Simulation summary

crystal; space group; case; theory; result
VAgF₆(100) surface; C2/m; 11.8 Å film; HSEsol+SOC; electron affinity 6.47 eV
FeCo2Ga; Fm-3m; Re substituting for Ga, 1 in 8; DFT (r2SCAN); "DOS within ~0.4 eV of EF 0.319 states/eV per atom; near-EF spin polarization 27.36 %; cell spin magnetic moment 44 μ_B; largest local magnetic moment (spin contribution) 3.022 μ_B"